Simulation summary

- H/InN(0001), with the reaction site excluded from the H coverage, reaction Ga(C2H5)3(g) + NH2* → NH(Ga(C2H5)2)* + C2H6(g) (exchange with a surface group; the two bonds swap partners) at a surface In atom, H coverage of 3/4 monolayer, adjacent In-H group, surface supercell of 1.30 nm²: r²SCAN+rVV10 (remark: the saddle covers only a later part of the step; the surface rearranged as it relaxed) zero-point-energy correction to the energy barrier from the initial state of the path -0.18 eV, zero-point vibrational contribution to the energy of the activated complex, relative to the separated reactants -0.14 eV
- m-HfO<sub>2</sub>(-111) (bare, then O exchanged for 2 Cl, 0.8/nm²), recoil ejection of HfCl2 from the surface, HfCl<sub>2</sub> kicked as a unit along the outward surface normal, shared ligands included, bound by 5 Hf-O and 3 Cl-Hf bonds, Hf 1.77 Å below the topmost atom, 1.31 nm² supercell, T = 0 K: r2SCAN mean length of its Hf-O bonds to the surface before the kick 2.12 Å, mean length of its Cl-Hf bonds to the surface before the kick 2.82 Å, mean Hf–Cl bond distance within the group prior to the kick 2.76 Å, pre-recoil total Bader charge of the fragment 1.22 e, atoms-in-molecules (AIM) charge on the kicked Hf before the impulse 2.61 e, average QTAIM charge of the Hf atoms directly bonded to it before the impulse 2.60 e
- alpha-Al<sub>2</sub>O<sub>3</sub>, As<sub>Al</sub>, total magnetic moment 0 μB for q = 0 and 1 μB for q = -1: DD-r²SCAN (remark: such barriers missed their lab check, and real ones can be far lower) electron capture barrier from Marcus theory (initial charge state 0) 0.05 eV
- C<sub>2</sub>H<sub>6</sub> on the (100) surface of rhodium: rev-vdW-DF2 (remark: this method missed its lab check on binding energies) harmonic ΔG<sub>ads</sub> at 200 °C, 10 Pa 0.65 eV, harmonic ΔG<sub>ads</sub> at 300 °C, 10 Pa 0.84 eV, harmonic ΔG<sub>ads</sub> at 400 °C, 10 Pa 1.03 eV
- Ta_Ti at the coincidence-site interface between C54 TiSi<sub>2</sub>(001) and 3C-SiC(111) terminated by Si, 1 solute atom/0.59 nm², supercell matching 3:7 surface cells, rotation θ = 10.7°, ε(SiC) = 1.6%, 1%, with a < b < c: r2SCAN (remark: not checked against measurements; an idealized interface, with no sites tried inside the SiC) segregation energy at the most stable site, relative to a substitutional site in bulk TiSi<sub>2</sub> (negative = favorable segregation) 0.15 eV
- β-Si<sub>3</sub>N<sub>4</sub>, Cd<sub>Si</sub>, charge 0, spin 1, about Cs symmetry, nucleus: Si with 4 N at 1.71 to 1.73 Å, 1.73 Å from the atom with the most spin, mean of 3 alike: r²SCAN on HSE06 geometries (remark: the isotropic part lacks core polarization) ²⁹Si isotropic hyperfine coupling constant 12.3 MHz, anisotropic part b of the silicon-29 hyperfine interaction (where A∥ = a + 2b) 0.18 MHz
- diamond(100)-(2×1), with one H on each dimer atom, etch step (*C)2CH2 + H(g) → (*C)CH3 + *C• (H• breaking the C-C back bond; once the site has reacted with 1 H2), 1.01 nm² cell: r²SCAN+rVV10 equilibrium length of the newly formed C-H bond in the optimized product structure 1.09 Å
- CoCl<sub>2</sub>(10-14) with an extra CoCl<sub>2</sub> formula unit, ligand transfer Cl* + HCOOH → HCOO* + HCl, which hands HCOO to the added Co atom (originally bonded to 4 Cl), simulation cell with a 1.49 nm² cross-section parallel to the surface: transition-state theory on HSE06-D3(BJ)//r²SCAN+rVV10 (remark: r2SCAN+rVV10 missed its lab check on barriers; a lower path may exist; the products lie above the transition state; the saddle may be that of another motion) log10 of the reaction rate per free site (s⁻¹) from the gas at 1 Torr and 250 °C 2.9, log10 of the reaction rate per free site (s⁻¹) from the gas at 1 Torr and 350 °C 2.7, log10 k<sub>ads</sub>→TS (s⁻¹) at 150 °C, adsorbed state as reactant 1.3, log10 k<sub>ads</sub>→TS (s⁻¹) at 250 °C, adsorbed state as reactant 3.7, log10 k<sub>ads</sub>→TS (s⁻¹) at 350 °C, adsorbed state as reactant 5.3
- amorphous ternary oxide containing indium and zinc in a mole ratio of 1 to 3, Zn atom (neighbours O at 1.81, 1.90 and 1.92 Å; nearest metal Zn at 2.76 Å; 2.36 Å from the defect) at an O vacancy (charge +2; the missing O was bonded to 1 In and 3 Zn; nearest metals Zn at 2.4 Å, In at 2.4 Å, Zn at 2.5 Å, Zn at 2.7 Å and Zn at 2.9 Å): r2SCAN (remark: not checked against measurements; a learned potential made the glass; without the cell's charged background, about 0.2 eV higher per unit of positive charge; with the core hole its sign may differ) initial-state zinc 1s core-electron binding energy minus its mean value in the film without defects 1.07 eV, initial-state ΔBE(Zn 1s) vs. the same atom without the defect 1.35 eV
- clean Si(111)-2×2 with adatoms, reaction B(CH3)3(g) → B(CH3)2* + CH3* (dissociative adsorption; B(CH3)2 goes to the Si rest atom and CH3 to the Si adatom) at an adatom and the nearest rest atom (bare Si and bare Si), 1.54 nm² cell: r²SCAN+rVV10 ΔE<sub>ZPE</sub> of the intrinsic activation barrier (adsorbed state → TS) -0.04 eV, zero-point vibrational contribution to the energy of the activated complex, relative to the separated reactants -0.04 eV, zero-point energy correction to the adsorption energy before reaction 0.00 eV, zero-point energy correction to the reaction energy from the separated reactants to the product 0.02 eV
- AuAl2 [Fm-3m], Ar trapped at a vacancy of Au, Ar next to 8 Al: r2SCAN (remark: not checked against measurements) E<sub>b</sub> of interstitial Ar to the vacancy (no ZPE, E<sub>b</sub> > 0 for attraction) 2.52 eV, interstitial Ar–vacancy binding energy including zero-point energy (positive = attractive) 2.53 eV
- amorphous ternary oxide containing indium and gallium in a mole ratio of 3 to 1, In atom (bonded to 6 O and 1 H; to 6 O without the defect; 2.32 Å from the defect) at interstitial H (charge -1; as H on metal; nearest metals In at 1.8 Å, In at 2.3 Å, Ga at 2.4 Å, Ga at 2.6 Å and Ga at 2.9 Å): HSE06 on r²SCAN geometries (remark: such values missed their lab check, which had only other elements; a learned potential made the glass; it may ionize in a larger cell; usually not the lowest form at this charge) ¹¹⁵In NQCC (C_Q) 261 MHz
- amorphous InGaZnO4 of low density (5.53 g/cm³), O atom (bonded to 4 Zn; to 5 Zn without the defect; 3.41 Å from the defect) at an O vacancy (charge +2; the missing O was bonded to 1 In, 1 Ga and 2 Zn; nearest metals Zn at 1.5 Å, Ga at 2.3 Å, In at 2.4 Å, Ga at 3.2 Å and Zn at 3.3 Å): HSE06 on r²SCAN geometries (remark: such values missed their lab check; a learned potential made the glass) C_Q(¹⁷O) -2.05 MHz
- CO/GaP(110) adsorption system with a bare substrate, coverage 0.80 × 10¹⁴ cm⁻², molecular state: rev-vdW-DF2//r²SCAN+rVV10 (remark: the same calculation in r2SCAN+rVV10 missed its lab check) adsorption energy, negative when adsorption is favourable -0.42 eV
- amorphous In-Ga-Zn-O (In:Ga:Zn = 1:3:2), O atom (bonded to 1 In and 2 Ga at 1.85 to 2.15 Å), pristine, quenched model 6: r²SCAN with semicore states (remark: such values missed their lab check; a learned potential made the glass) C_Q(¹⁷O) 4.91 MHz
- Re-doped 2H-MoSe<sub>2</sub> (P63/mmc) with 4.17% of Mo sites substituted (6.7×10²⁰ cm⁻³), layered bulk, neutral dopants in a periodic supercell, undoped r2SCAN+rVV10 lattice parameters, without SOC: HSE06 on r²SCAN+rVV10 geometries (remark: not checked against measurements) n/N<sub>D</sub> 1, computed host E<sub>g</sub> without dopants 1.388 eV
- α-cristobalite SiO<sub>2</sub>(101) with a single-silanol density of 4.9 nm⁻², band of the O-H stretch of hydrogen-bonded OH bonded to Si (2 modes per cell) at the reacting site before the step Hf-O-H* + GaMe3 → Hf-O-GaMe2* + CH4 (earlier: HfCl4 binds at O-H and loses Cl as HCl, then H2O replaces the grafted group's Cl with OH, releasing HCl (three times)), cell covering 1.6 square nanometres: r²SCAN+rVV10 average length of the bonds undergoing the stretching vibration 0.983 Å, interatomic force constant along the bond axis, from the Cartesian Hessian 39.5 eV/Å², H···O H-bond distance 1.77 Å
- O vacancy with 2 La in place of 2 Hf beside it near the interface of amorphous HfO2 on monolayer WS2, 1.1 Å into the a-HfO<sub>2</sub> from interface 1: TASK (remark: one site in one model; one charge is only metastable; a nearby site is lower; a lower state of another sort isn't counted; involves a charge at which the stack's own anions bond to each other; the same calculation in HSE06 missed its lab check) ε(+2/0) − E<sub>VBM</sub> (monolayer WS<sub>2</sub>) -0.15 eV
- single Cs atom on free-standing monolayer 1H-MoSe<sub>2</sub> with a single Mo vacancy: rev-vdW-DF2 on r²SCAN+rVV10 geometries (remark: not checked against measurements; assumes that the spin changes freely) trans-sheet penetration energy barrier measured from the as-landed position 4.45 eV
- amorphous In-Ga-Zn-O (In:Ga:Zn = 3:1:2), O atom (bonded to 2 In and 2 Zn; 3.47 Å from the defect) at an O vacancy with one H 2.1 Å away (charge -1; as H on metal; the missing O was bonded to 3 In; the metals nearest to the vacant site are In at 1.8 Å, In at 2.1 Å, In at 2.5 Å, In at 3.7 Å and In at 3.7 Å): r2SCAN (remark: not checked against measurements; a learned potential made the glass; the structure isn't a minimum in HSE06; it may ionize in a larger cell; metals trap two of the electrons, and in HSE06 such forms are almost never as stable as charge +1; without the cell's charged background, about 0.2 eV higher per unit of positive charge; with the core hole its sign may differ) initial-state oxygen 1s core-electron binding energy minus its mean value in the film without defects 0.06 eV, initial-state ΔBE(O 1s) vs. the same atom without the defect -0.01 eV
- pristine ruthenium (0001) substrate, C atom (bonded to 3 H and C; one of 4 alike) of intact adsorbed Hf(OEt)4, surface coverage 0.63 nm⁻²: PBEsol ΔSCF on r²SCAN+rVV10 geometries (remark: not checked against measurements) core-level C 1s binding-energy shift (relative to C bonded to 3 H and C in gaseous Hf(OEt)4, after adding the adsorbate-free surface's work function) -0.93 eV
- rutile GeO<sub>2</sub> [P4<sub>2</sub>/mnm, no. 136], Fe<sub>Ge</sub>, M<sub>tot</sub> = 2 μ_B at q = 0, M<sub>tot</sub> = 3 μ_B at q = -1, metastable state at q = -1: HISS (remark: a lower electronic state was found; such values missed their lab check) vertical optical emission energy, conduction band to defect, charge 0 before capture 1.82 eV, vertical absorption energy for exciting an electron from the defect at charge -1 to the conduction band 4.24 eV, vertical emission energy for radiative capture of a hole by the defect in charge state -1 0.80 eV, optical ionization energy (vertical) for hole detrapping from charge 0 3.22 eV
- 4H-SiC [P63mc], S on C's site next to interstitial O, 4H polytype, charge +1, spin 1/2, on the quasi-cubic site of C, about C1 symmetry, nucleus: Si with 1 O at 1.78 Å and 4 C at 1.90 to 1.95 Å, 1.9 Å from the atom with the most spin: r²SCAN on HSE06 geometries (remark: this charge is never the stable one; the isotropic part lacks core polarization) ²⁹Si isotropic hyperfine coupling constant 17.0 MHz, anisotropic part b of the silicon-29 hyperfine interaction (where A∥ = a + 2b) -0.66 MHz
- AlEt3 adsorbed on bare bixbyite Y2O3(111), coverage 0.52 × 10¹⁴ cm⁻², molecular state: r²SCAN+rVV10 shortest C-Y bond length between adsorbate and surface 2.78 Å, shortest Al-O bond length between adsorbate and surface 1.80 Å, largest Al-C bond length change upon adsorption 0.096 Å, largest C-H bond length change upon adsorption 0.014 Å